compound; system; method; remark; ⁶⁷Zn NQCC (C_Q) [MHz]; asymmetry parameter η of the electric field gradient tensor
amorphous GaZnO_x (Ga/Zn = 1/5); "Zn atom (with a share of the trapped electrons; neighbours O at 1.87 Å; nearest metal Zn at 2.45 Å; 3.75 Å from the defect) at an O vacancy holding one H (charge -1; as H on metal; the missing O was bonded to 2 Ga and 1 Zn; nearest metals Ga at 1.6 Å, Zn at 2.0 Å, Ga at 2.9 Å, Zn at 3.0 Å and Zn at 3.3 Å)"; HSE06 on r²SCAN geometries; "such values missed their lab check; a learned potential made the glass; metals trap two of the electrons, and in HSE06 such forms are almost never as stable as charge +1"; -53.2; 0.10
amorphous GaZnO_x (Ga/Zn = 1/2); "Zn atom (bonded to 4 O; 3.47 Å from the defect) at interstitial H (charge +1; as a hydroxyl; nearest metals Ga at 2.4 Å, Zn at 2.4 Å, Zn at 2.5 Å, Zn at 2.9 Å and Zn at 3.0 Å)"; r2SCAN meta-GGA; "such values missed their lab check; a learned potential made the glass; includes a lasting rearrangement of the glass; the sign means little, as η is near 1"; 21.9; 0.96